Simulation summary

| Crystal | System | Theory | Remark | Result |
|---|---|---|---|---|
| Si(100)-(2×1), with one H on each dimer atom | etch step (*Ge)2(*GeH)SiF + HF(g) → (*Ge)(*GeH)SiF2 + *GeH (HF breaking the Si-Ge back bond; Ge in place of three of the site's Si neighbours), 1.18 nm² cell | r2SCAN+rVV10 | not checked against measurements | E<sub>ads</sub> before reaction (negative = bound) -0.37 eV; ΔE from the separated reactants to the product -0.76 eV |
| Si<sub>0.5</sub>Ge<sub>0.5</sub>(100)-(2×1) surface, each dimer atom capped by one H | etch step (*Ge)2(*SiH)GeH + CF3(g) → (*Ge)2(*SiH)Ge• + CHF3(g) (CF3• taking H), surface unit cell of 1.22 nm² | HSE06-D3(BJ)//r2SCAN+rVV10 | not checked against measurements; one random arrangement of the alloy | E<sub>ads</sub> before reaction (negative = bound) -0.15 eV; E<sub>rxn</sub>, isolated reactants to isolated products -1.54 eV; energy of reaction from the isolated reactants to the adsorbed products, without desorption -1.71 eV; E<sub>des</sub>(product) 0.17 eV |